Computed values

DFT (LDA) predicts that InGaAl2O6 [Cm] (+1% uniaxial strain along [001]) has a computed band-gap energy of 2.72 eV. PET-OMAD-S (machine-learned potential) gives HgZn$_{3}$Se$_{2}$Te$_{2}$ [P3m1] ((0001) biaxial strain, ε = -1.5%) an average volume per atom of 26.1 Å³ per atom. vdW-DF-cx gives MnRu2CoGe2 [P3m1] (on the lattice of MnFe2CoGe2) an average DOS within approximately ±0.2 eV of the Fermi level of 0.421 states/eV per atom, a spin polarization P close to the Fermi level of 76.16 % and a largest local spin magnetic moment μ$_{spin}$ of 2.938 μB. PW91 gives Li2Cu [R3m] an average band velocity magnitude at E$_{F}$ of 8.304 10⁵ m/s.